Calculated properties

Q: What does PBEsol+DMFT give for neutral Sn_Al in La3CoAl3Sn2 (#157) (27-atom cell)?
A: The maximum dynamically screened moment of a d shell in the paramagnetic state is 0.378 μB and the maximum equal-time d-shell moment is 1.490 μB.

Task: estimate the HSE06 hybrid DFT result for neutral Ga_Al (site 2 of 5) in GaAl5As3Sb3 (#8) (24-atom cell, from the pure elements) (remark: doubtful: it includes the strain energy of another functional's geometry).
Answer: formation enthalpy 0.05 eV

Task: estimate the HSE06 hybrid DFT result for the (010) surface of MgTl2Cl4 (C2/m) (9.5 Å film).
Answer: conduction band minimum below the vacuum level 2.67 eV

Task: estimate the r2SCAN meta-GGA result for the (100) surface of LuCoO3 perovskite (Pnma) (8.1 Å film).
Answer: surface energy 1.92 J/m^2